According to r2SCAN with HSE06's opening, the amorphous SiO2/largely crystalline HfO2 stack with an Tl–Lu oxide layer, 75% Tl and 25% Lu (remark: a learned potential made the glass) has a calculated band gap Eg of the slab of 3.907 eV.

According to r2SCAN with HSE06's opening, amorphous SiO2/largely crystalline HfO2 carrying 10.9×10¹⁴ cations/cm² of Ba oxide as a layer (remark: a learned potential made the glass; this method failed its lab check) has a calculated band gap Eg of the slab of 4.036 eV.

At the r2SCAN with HSE06's opening level, the amorphous SiO2/largely crystalline HfO2 stack with an Ce–W oxide layer, 50% Ce and 50% W (remark: a learned potential made the glass) shows a calculated band gap Eg of the slab of 2.584 eV.

At the r2SCAN with HSE06's opening level, the amorphous SiO2/largely crystalline HfO2 stack with an Ca–Na oxide layer, 50% Ca and 50% Na (remark: a learned potential made the glass) shows a calculated band gap Eg of the slab of 4.641 eV.

According to r2SCAN with HSE06's opening, the amorphous SiO2/largely crystalline HfO2 stack with an Ra–Y oxide layer, 75% Ra and 25% Y (remark: a learned potential made the glass) has a calculated band gap Eg of the slab of 4.533 eV.

According to r2SCAN with HSE06's opening, the amorphous SiO2/largely crystalline HfO2 stack with an La–Ba oxide layer, 75% La and 25% Ba (remark: a learned potential made the glass) has a calculated band gap Eg of the slab of 4.853 eV.

According to r2SCAN with HSE06's opening, amorphous SiO2/largely crystalline HfO2 with an oxide layer of 50% Gd and 50% Zr (remark: a learned potential made the glass; 4f levels left out) has a calculated band gap Eg of the slab of 5.046 eV.

According to r2SCAN with HSE06's opening, amorphous SiO2/largely crystalline HfO2 with a layer of Eu oxide (remark: a learned potential made the glass; 4f levels left out) has a calculated band gap Eg of the slab of 5.019 eV.

At the r2SCAN with HSE06's opening level, amorphous SiO2/largely crystalline HfO2 carrying 10.9×10¹⁴ cations/cm² of Pr oxide as a layer (remark: a learned potential made the glass; this method failed its lab check; 4f levels left out) shows a calculated band gap Eg of the slab of 4.835 eV.

At the r2SCAN with HSE06's opening level, amorphous SiO2/largely crystalline HfO2 with an oxide layer of 75% Zr and 25% Sn (remark: a learned potential made the glass) shows a calculated band gap Eg of the slab of 4.321 eV.

According to r2SCAN with HSE06's opening, the amorphous SiO2/largely crystalline HfO2 stack with an Ce–Sc oxide layer, 50% Ce and 50% Sc (remark: a learned potential made the glass) has a calculated band gap Eg of the slab of 2.770 eV.

At the r2SCAN with HSE06's opening level, the amorphous SiO2/largely crystalline HfO2 stack with an Li–Lu oxide layer, 50% Li and 50% Lu (remark: a learned potential made the glass) shows a calculated band gap Eg of the slab of 4.875 eV.